First-principles data

r²SCAN run on zircon-type YAsO4 [I41/amd] finished: ρ = 4.81 g/cm³, energy relative to competing phases = -191 meV atom⁻¹, E_coh = 5.68 eV per atom [observed: density 4.87 g/cm³ (chernovite)]
r2SCAN+rVV10 run on HgO [No. 63] finished: ρ = 10.82 g/cm³, energy relative to competing phases = 50 meV atom⁻¹, E_coh = 2.19 eV per atom [observed: HgO (Pnma): cohesive energy 400 kJ/mol, or 2.07 eV per atom (heats of formation); HgO (montroydite, orthorhombic, Pnma): density 11.1 g/cm³ (277 K)]
r²SCAN run on KMnCr2S5 [C2/m] finished: ρ = 3.37 g/cm³, energy relative to competing phases = 60 meV atom⁻¹, E_coh = 3.96 eV per atom, N(EF) = 0.16 per eV per atom
r²SCAN run on fergusonite LuTaO₄ [No. 15] finished: ρ = 9.77 g/cm³, energy relative to competing phases = -59 meV atom⁻¹, E_coh = 7.42 eV per atom [observed: LuTaO4 (phase not stated): density 9.75 g/cm³]
r²SCAN run on BeIn2S4 [I-4] finished: ρ = 3.90 g/cm³, energy relative to competing phases = 36 meV atom⁻¹, E_coh = 3.78 eV per atom
r²SCAN run on ThNiP [No. 187] finished: ρ = 9.69 g/cm³, energy relative to competing phases = 26 meV atom⁻¹, E_coh = 5.94 eV per atom, N(EF) = 0.85 per eV per atom
r²SCAN run on Ca₃MgSi₂O₈ [No. 15] finished: ρ = 3.33 g/cm³, energy relative to competing phases = 18 meV atom⁻¹, E_coh = 6.11 eV per atom [observed: Ca3MgSi2O8 (merwinite, P21/c): density 3.33 g/cm³]
r²SCAN run on InGaCm₂O₆ [No. 14] finished: ρ = 10.26 g/cm³, energy relative to competing phases = 27 meV atom⁻¹, E_coh = 5.73 eV per atom
r²SCAN run on Ti₂Al₃B₄ [No. 156] finished: ρ = 3.58 g/cm³, energy relative to competing phases = 104 meV atom⁻¹, E_coh = 5.63 eV per atom, N(EF) = 0.20 per eV per atom
r²SCAN run on FeNi₃H [No. 221] finished: ρ = 8.46 g/cm³, energy relative to competing phases = 46 meV atom⁻¹, E_coh = 4.25 eV per atom, N(EF) = 0.29 per eV per atom
r²SCAN run on Hf₂Fe₃Si [No. 194] finished: ρ = 10.80 g/cm³, energy relative to competing phases = -22 meV atom⁻¹, E_coh = 5.71 eV per atom, N(EF) = 0.35 per eV per atom
r²SCAN run on TlTaWO₆ [No. 46] finished: ρ = 7.82 g/cm³, energy relative to competing phases = -27 meV atom⁻¹, E_coh = 6.35 eV per atom
r²SCAN run on Mn₃CN [No. 107] finished: ρ = 6.17 g/cm³, energy relative to competing phases = 55 meV atom⁻¹, E_coh = 4.69 eV per atom, N(EF) = 0.24 per eV per atom
r2SCAN+U+rVV10 run on NiCrF₆ [No. 148] finished: ρ = 4.15 g/cm³, energy relative to competing phases = -40 meV atom⁻¹
r²SCAN run on naquite (FeSi) finished: ρ = 6.41 g/cm³, energy relative to competing phases = -17 meV atom⁻¹, E_coh = 4.94 eV per atom, N(EF) = 0.57 per eV per atom [observed: density 6.1 g/cm³ (300 K)]
r2SCAN+U run on Na2FeO3 [P-1] finished: ρ = 3.84 g/cm³
r²SCAN run on Ca₂Pd₃Ge [No. 166] finished: ρ = 6.99 g/cm³, energy relative to competing phases = -24 meV atom⁻¹, E_coh = 4.20 eV per atom, N(EF) = 0.27 per eV per atom
r2SCAN+rVV10 run on RbAg₂VSe₄ [No. 121] finished: ρ = 5.22 g/cm³, energy relative to competing phases = 70 meV atom⁻¹, E_coh = 3.50 eV per atom, N(EF) = 0.02 per eV per atom
GGA-PBE run on CsNa₂MnS₄ [No. 121] finished: ρ = 2.64 g/cm³, E_coh = 3.24 eV per atom
r2SCAN+U+rVV10 run on VReF₆ [No. 148] finished: ρ = 5.66 g/cm³, energy relative to competing phases = 66 meV atom⁻¹
r²SCAN run on LuNi4Cd [F-43m] finished: ρ = 10.55 g/cm³, energy relative to competing phases = -52 meV atom⁻¹, E_coh = 4.34 eV per atom, N(EF) = 0.67 per eV per atom
r²SCAN run on Nd₂O₃ [No. 127] finished: ρ = 7.74 g/cm³, energy relative to competing phases = 329 meV atom⁻¹ [observed: Nd2O3 (hexagonal, P-3m1): density 7.24 g/cm³ (298 K)]
GGA-PBE run on Eu₂AsBr [No. 166] finished: ρ = 6.23 g/cm³, energy relative to competing phases = -23 meV atom⁻¹, E_coh = 3.63 eV per atom, N(EF) = 0.47 per eV per atom
r²SCAN run on AgSO4 [P-1] finished: ρ = 4.13 g/cm³, energy relative to competing phases = -15 meV atom⁻¹, E_coh = 3.87 eV per atom